Simulation summary

Q: What does RPBE on r2SCAN geometries give for In migration by the vacancy mechanism in TiTaN2 (I41/amd) (an ordered alloy, on N's site, paired with a vacancy of N) (remark: not checked against measurements; activation energies built on it missed their lab check)?
A: The migration barrier (along [010]) is 2.09 eV, the upper bound on the migration barrier (in all three dimensions) is 2.16 eV and the top of the highest hop in which the guest moves (above the lowest guest-vacancy pair) is 1.00 eV.

Task: estimate the LAK on r2SCAN geometries result for an O atom (bonded to 2 In and 2 Ga; 2.93 Å from the defect) at an O vacancy holding two H (charge +2; as one H on metal and a hydroxyl; the missing O was bonded to 2 In and 2 Ga; nearest metals Ga at 1.9 Å, In at 2.2 Å, In at 2.3 Å, Ga at 3.3 Å and Ga at 3.5 Å) in amorphous In-Ga oxide (In:Ga = 2:1) (remark: such values missed their lab check; a learned potential made the glass).
Answer: quadrupole coupling C_Q of ¹⁷O 1.61 MHz

Q: What does r2SCAN+rVV10 with HSE06 band edges give for a Pt-on-Sb substitution in antimonselite (Sb$_{2}$Se$_{3}$) (4c site, 6 selenium neighbours, average distance 2.95 Å, chemical potentials fixed at the pure-element values) (remark: not checked against measurements)?
A: The formation energy with Fermi level in mid gap is 0.56 eV and the most stable charge with Fermi level in mid gap is -1 e.

Q: What does HSE06 on r2SCAN+rVV10 geometries give for layered hexagonal (held flat) GaN with Be on 8.33% of the cation sites and Ge on 8.33% of the cation sites (stress-free, one quasi-random Ga40Be4Ge4N48 cell) (remark: this method missed its lab check)?
A: The calculated band gap (counting any defect levels) is 2.61 eV.

Task: estimate the DFT-r2SCAN result for an O atom (bonded to 4 Zn; 3.09 Å from the defect) at an O vacancy with one H 3.5 Å away (charge -1; as H on metal; the missing O was bonded to 1 In and 3 Zn; the metals nearest to the vacant site are In at 1.6 Å, Zn at 1.9 Å, Zn at 2.6 Å, Zn at 2.6 Å and Zn at 3.0 Å) in non-crystalline In-Zn oxide of metal composition In:Zn = 1:5 (remark: such values missed their lab check; a learned potential made the glass; metals trap two of the electrons, and in HSE06 such forms are almost never as stable as charge +1; includes a lasting rearrangement of the glass).
Answer: quadrupole coupling C_Q of ¹⁷O 2.73 MHz and field-gradient asymmetry η 0.40

Task: estimate the DFT-r2SCAN result for an In atom (bonded to 5 O; 3.16 Å from the defect) at interstitial H (charge -1; as H on metal; nearest metals Ga at 1.6 Å, Ga at 1.8 Å, Ga at 2.9 Å, Ga at 3.1 Å and In at 3.2 Å) in amorphous In-Ga oxide (In:Ga = 1:2) (remark: such values missed their lab check, which had only other elements; a learned potential made the glass; usually not the lowest form at this charge; includes a lasting rearrangement of the glass).
Answer: quadrupole coupling C_Q of ¹¹⁵In -226 MHz and field-gradient asymmetry η 0.69

Q: What does LAK on r2SCAN geometries give for a Ga atom (neighbours O at 1.83, 1.88, 1.89 and 1.91 Å; nearest metal Ga at 3.00 Å; 2.52 Å from the defect) at an O vacancy (charge +2; the missing O was bonded to 3 Ga; nearest metals Ga at 2.2 Å, Ga at 2.5 Å, Ga at 2.6 Å, Ga at 3.1 Å and Zn at 3.1 Å) in amorphous Ga-Zn oxide (Ga:Zn = 5:1) (remark: such values missed their lab check; a learned potential made the glass)?
A: The quadrupole coupling C_Q of ⁷¹Ga is 59.1 MHz and the field-gradient asymmetry η is 0.13.

Q: What does r2SCAN on r2SCAN+rVV10 geometries give for a surface Mo atom (bonded to H and 10 Mo, and to Si of the adsorbate; level with the adsorbate-free surface's top heavy atom; one of 2 alike) beside intact adsorbed SiH3(NMe2) on clean Mo(110) surface (θ = 0.89 nm⁻²) (remark: at best metastable, as a reacted form is lower)?
A: The Bader charge of Mo (ground state) is 0.13 e and the Bader charge of Mo (with the core hole, counting its charge) is -0.35 e.

Task: estimate the LAK on r2SCAN geometries result for an O atom (bonded to 2 Ga and 1 Zn; 3.29 Å from the defect) at interstitial H (charge -1; as H on metal; nearest metals Zn at 1.7 Å, Zn at 1.7 Å, Ga at 2.6 Å, Ga at 3.0 Å and Zn at 3.6 Å) in amorphous In-Ga-Zn-O (In:Ga:Zn = 1:3:2) (remark: such values missed their lab check; a learned potential made the glass; usually not the lowest form at this charge).
Answer: quadrupole coupling C_Q of ¹⁷O 3.74 MHz

Q: What does r2SCAN-D4/SMD//B3LYP-D4 give for HF-induced splitting of WO$_{2}$(OH)-OWO$_{2}$OH (WO$_{3}$ model cluster) at its W–O bond under aqueous conditions (6 extra explicit H2O, [etchant] = 1 M, incoming ligand coordinates to the metal first) (remark: this method missed its lab check; includes the metal's uptake of water; the metal may hold too few waters; forms with a further bridge, which can be much lower, were left out)?
A: The Gibbs energy of the reactant complex relative to the separated reactants (25 °C) is -59.9 kJ/mol, the Gibbs energy of the first transition state relative to the separated reactants (W-F forms and H transfer, 25 °C) is -43.7 kJ/mol, the Gibbs energy of the first intermediate relative to the separated reactants (with the bond whole and a new group other than water on the metal, 25 °C) is -89.4 kJ/mol, the Gibbs energy of the second transition state relative to the separated reactants (H transfer, 25 °C) is -57.2 kJ/mol, the Gibbs energy of the second intermediate relative to the separated reactants (with the bond whole and a new group other than water on the metal, 25 °C) is -64.0 kJ/mol and the Gibbs energy of the third transition state relative to the separated reactants (W-O breaks, 25 °C) is -35.4 kJ/mol.

Q: What does DFT-HSE06 give for interstitial H near the interface of pseudomorphic In0.5Ga0.5As on InP(001) (3.1 Å into the In0.5Ga0.5As from interface 1, bonded to 1 As at charge +1, bonded to 1 Ga at charge -1) (remark: one site in one model; this method missed its lab check)?
A: The effective correlation energy U (charge 0) is -0.72 eV.

Q: What does PBEsol on HSE06 geometries give for an O vacancy (charge 0; 6.7 Å into the amorphous Al2O3 from the interface; nearest its centre are Al at 1.6 Å, Al at 1.6 Å and O at 2.4 Å) in a stack of Al$_{2}$O$_{3}$ film on the Si(001) substrate (remark: atoms' shifts narrowly missed their lab check; one small model of the interface; includes a wider rearrangement of the stack)?
A: The initial-state Al 2p binding-energy shift caused by the defect (one atom 3.1 Å from the defect's centre) is 0.57 eV, the initial-state O 1s binding-energy shift caused by the defect (one atom 3.2 Å from the defect's centre, the lower in value of 2 sorts there) is -0.53 eV, the initial-state O 1s binding-energy shift caused by the defect (one atom 3.2 Å from the defect's centre, the higher in value of 2 sorts there) is 0.13 eV and the initial-state Al 2p binding-energy shift caused by the defect (one atom 3.3 Å from the defect's centre) is 0.13 eV.

Task: estimate the DFT-r2SCAN result for a Zn atom (bonded to 4 O; 3.92 Å from the defect) at an O vacancy (charge 0; the missing O was bonded to 3 In and 1 Zn; nearest metals In at 1.7 Å, In at 2.2 Å, Zn at 2.3 Å, In at 2.7 Å and Zn at 3.4 Å) in non-crystalline In-Zn oxide of metal composition In:Zn = 2:1 (remark: such values missed their lab check; a learned potential made the glass; it may ionize in a larger cell).
Answer: quadrupole coupling C_Q of ⁶⁷Zn 24.3 MHz and field-gradient asymmetry η 0.41

Task: estimate the r2SCAN+rVV10//rev-vdW-DF2 result for cyclo[C(CH2CH3)CH2CH2CH2CH] adsorbed on Co/Si-terminated CoSi2(110) (remark: the same calculation in rev-vdW-DF2 missed its lab check on binding energies).
Answer: harmonic free energy of adsorption at 10 Pa (200 °C) 0.06 eV, harmonic free energy of adsorption at 10 Pa (300 °C) 0.36 eV and harmonic free energy of adsorption at 10 Pa (400 °C) 0.64 eV

Q: What does harmonic transition-state theory on r2SCAN+rVV10//rev-vdW-DF2 give for the reaction Al(CH3)F* → Al(CH3)* + F* on Al/Rh-terminated RhAl(110) precovered with 6.9 Al(CH3) per nm² (1.01 nm² cell) (remark: the same calculation in rev-vdW-DF2 missed its lab check on clean surfaces' barriers; the layer rearranges into a higher form than its reference, and a lower one may exist; an adsorbed state may be short-lived; the saddle has no imaginary mode on a rigid slab; the surface itself rearranges)?
A: The log10 of the forward rate constant in s⁻¹ (200 °C) is -5.7, the log10 of the forward rate constant in s⁻¹ (300 °C) is -2.4 and the log10 of the forward rate constant in s⁻¹ (400 °C) is 0.0.

Q: What does rev-vdW-DF2 give for atomic I adsorbed on Ru/Si-terminated CsCl-type RuSi(110) precovered with 16.5 Ru per nm² (surface cell area 0.97 nm²) (remark: the program warned about an electronic state)?
A: The net Bader charge on the adsorbate is -0.11 e, the work function change on adsorption is -0.36 eV and the highest harmonic wavenumber of the adsorbate is 127 cm-1.

Task: estimate the ωB97M-V//r2SCAN+rVV10 result for SiMe3Cl adsorbed on GaN(0001), with H on three in four of the top Ga atoms (coverage 0.95 per nm², reacted: split into SiC3H9 (on H) and Cl (on Ga), 1 Si-Cl bond opened) (remark: not checked against measurements; the slab has an unscreened polarization field; other products may be lower).
Answer: reactive adsorption energy from the gas (negative if exothermic) -1.34 eV

Task: estimate the optB88-vdW on rev-vdW-DF2 geometries result for an ordered monolayer of the amine C10H6F17N (R-NH2 → RNH2*, R = 1H,1H,2H,2H-perfluorodecyl) on pristine (0001) surface of hexagonal La$_{2}$O$_{3}$ (areal density 2.49 nm⁻², 1-molecule supercell) (remark: this kind of calculation missed its lab check; such changes were mostly too negative).
Answer: change in work function on coating (the step in the vacuum level, with no band bending) -0.59 eV

Q: What does r2SCAN+rVV10 give for a Cl atom (bonded to Si of the surface; one of 2 alike) of reacted Si2Cl6 (split into Cl4Si2 (on N and Si) and 2 × Cl (on Si)) on bare β-Si3N4(0001) (coverage 0.67 per nm²) (remark: the surface is metastable, as it has a lower form; other products may be lower)?
A: The bond length Cl-Si (to the surface) is 2.02 Å and the height above the adsorbate-free surface's top heavy atom is 1.6 Å.

Q: What does r2SCAN+rVV10 give for the reaction O-H* + Ti(C5Me5)(OMe)3 → O-Ti(OMe)3* + C5Me5H (first ligand exchange) on α-cristobalite SiO$_{2}$(101) surface with 4.9 single silanol groups/nm² (1.63 nm² supercell)?
A: The length of the new Ti-O bond in the product is 1.83 Å.

Q: What does DFT-r2SCAN give for an added Ga atom in a-W$_{2}$C (initial guess: largest voids, structure relaxed, mean across sites) (remark: not checked against measurements; a learned potential made the glass; an estimate, as the glass settled further at some sites)?
A: The solution energy (against bulk Ga) is 1.02 eV.

Q: What does DFT-HSE06 give for interstitial carbon near the 4H-SiC(11-20)/SiO$_{2}$ interface (in 4H-SiC at 0.7 Å from interface 2, charge-dependent bonding: 1 C + 3 Si (+2), 1 C + 3 Si (-2)) (remark: one site in one model; a metastable level; includes a wider rearrangement of the stack; the defect moves or rebonds away from this site; not converged with the cell's size; this method missed its lab check)?
A: The transition level above valence band of amorphous SiO2 (-1/-2) is 4.17 eV and the transition level below conduction band of amorphous SiO2 (-1/-2) is 3.30 eV.

Q: What does HSE06-D3(BJ)//r2SCAN+rVV10 give for the reaction Al* + 3 F* + Hhfac(g) → Al vacancy + AlF2(hfac)(g) + HF(g) at a top Al atom (originally bonded to 6 F) on (01-12) surface of α-AlF$_{3}$ at its hexacoordinate site (1.92 nm² surface cell) (remark: r2SCAN+rVV10 missed its lab check on which materials etch)?
A: The overall reaction energy per atom removed is 4.37 eV.

Q: What does LAK on r2SCAN geometries give for an O atom (bonded to 4 Zn; 3.07 Å from the defect) at an O vacancy holding two H (charge 0; as two H on metals; the missing O was bonded to 4 Zn; nearest metals Zn at 1.6 Å, Zn at 1.8 Å, Zn at 2.3 Å, Zn at 2.6 Å and Zn at 3.4 Å) in non-crystalline Ga-Zn oxide of metal composition Ga:Zn = 1:2 (remark: such values missed their lab check; a learned potential made the glass; the sign means little, as η is near 1)?
A: The quadrupole coupling C_Q of ¹⁷O is -1.49 MHz.